When a nanosheet of zirconium disulphide (uniaxial ε = +0.75% along the shortest lattice translation) is calculated with GFN1-xTB (tight binding) (remark: without LO-TO splitting), the top zone-centre optical mode is 281 1/cm.

We ran r2SCAN meta-GGA on titanium(III) nitride (remark: without LO-TO splitting) and found that its top zone-centre optical mode is 520 1/cm.